DFT results

CH2OH adsorbed on Mo(321) precovered with 7.2 Cl per nm² (1.11 nm² cell) was studied in rev-vdW-DF2, where its shortest bond from adsorbate C to surface Mo equals 2.31 Å, its shortest bond from adsorbate O to surface Mo equals 2.25 Å, its C-H bond length within the adsorbate equals 1.10 Å, its C-O bond length within the adsorbate equals 1.46 Å and its O-H bond length within the adsorbate equals 0.98 Å.